Computed values

WVO$_4$ (010) (Cmmm), film 6.7 angstroms in thickness / PET-OMAD-S (machine-learned potential) / surface energy: 0.90 J/m²
cubic GeTe (100), film 18.0 angstroms in thickness / DFT-PBE (remark: doubtful: it includes the strain energy of another functional's geometry) / surface energy: 0.09 J/m²
Ca$_2$P (10$\bar{1}$1) (R$\bar{3}$m), film 3.5 angstroms in thickness / DFT-r2SCAN (remark: doubtful: it includes the strain energy of another functional's geometry) / surface energy: 0.61 J/m²
schiavinatoite (BNbO$_4$), (110) surface, film 6.5 angstroms in thickness / DFT-PBE (remark: doubtful: it includes the strain energy of another functional's geometry) / surface energy: 1.14 J/m²